At the DFT (r2SCAN) level, TlCu(CN)2 in P4/mmm shows a calculated density of 4.43 g/cm³, an energy relative to the most stable decomposition products of 303 meV/atom and a cohesive energy per atom of 4.83 eV per atom.
At the DFT (PBE) level, tetragonal Cs4NaGdTe4 in I-4, tetragonal shows a calculated density of 3.66 g/cm³, an energy relative to the most stable decomposition products of 69 meV/atom and a cohesive energy per atom of 2.85 eV per atom.